tetragonal rutile VO2, under 5 GPa pressure
functional: DFT-LDA
DOS within ~0.2 eV of EF: 0.754 states/eV per atom

BiSbS3, freestanding sheet, +0.8% equibiaxial in-plane strain
functional: optB88-vdW
average in-plane stress (tensile positive): 0.767 N/m

W2AuAl5 (P4/mmm), +1.5% biaxial strain in the (001) plane
functional: RPBE
remark: doubtful
DOS within ~0.2 eV of EF: 0.194 states/eV per atom

SnSi2Ge3 (#44), uniaxial [010] strain of -2%
functional: SevenNet-l3i5 (machine-learned potential)
lowest ω_opt(Γ) (< 0 if imaginary): 74.18 cm⁻¹